First-principles data

formula  system  functional  remark  result
gaseous Cu(allyl)  name: (allyl)copper  ωB97X-D3(BJ)  -  min. Cu-C distance (centre to ligand) 1.924 Å; longest Cu(center)–C(ligand) distance 3.727 Å
Cu(111) under a methylated silica monolayer that faces it with 2 methyl groups and 2 hydroxyl groups per Si8O12 cell  a model of a low-k dielectric  r2SCAN+rVV10  an idealized interface  shortest copper-carbon distance 3.11 Å; shortest copper-hydrogen distance 2.48 Å; shortest copper-oxygen distance 2.34 Å; shortest copper-silicon distance 3.83 Å; work function including the monolayer's own dipole 3.83 eV; Bader charge of the monolayer per cell -0.11 e